Tc3Se4I (P21/c, monoclinic), O substituting for I (OI), in the growth limit that most favours this defect; r2SCAN+rVV10 with HSE06 band edges; formation energy with Fermi level at valence band top (charge +2): 2.42 eV; formation energy with Fermi level at valence band top (charge +1): 2.10 eV; formation energy with Fermi level at valence band top (charge 0): 2.03 eV; formation energy with Fermi level at valence band top (charge -1): 2.67 eV
Zn5Se4S (R3m), S vacancy; r2SCAN with HSE06 band edges (remark: further charges may be stable); zero phonon line (electron capture at charge +1): 1.60 eV; relaxation energy (electron capture at charge +1): 1.24 eV; mean phonon energy (electron capture at charge +1): 12 meV; lower bound on the Huang Rhys factor (electron capture at charge +1): 102.1; classical barrier to nonradiative capture (electron capture at charge +1): 0.03 eV